DFT results

According to r2SCAN, for one domain at 0 K, Sc₂Zr₅O₁₃ [R3] has an absolute value of the piezoelectric charge constant d33 along the c axis of 2.9 pC/N.
According to r2SCAN, PmCuOSe [P4/nmm] has a mass density of 7.30 g cm⁻³ and a signed distance to the hull of all other phases (positive above) of -9 meV per atom.